crystal	functional	distance between the newly bonded Hf and N atoms in the first product [Å]	first-product Mayer bond order for the newly created Hf–N bond	net atomic charge of Hf in the first product by Hirshfeld partitioning [e]	interatomic distance R(H-O) of the newly created bond in the second product [Å]	Mayer bond order (MBO) of the newly formed H–O bond in the second product
the gas-phase protolysis Hf(CH3O)2(NH2)2 + NH3 → Hf(CH3O)(NH2)3 + CH3OH	ωB97X-D3(BJ)	2.05	1.07	0.80	0.96	0.98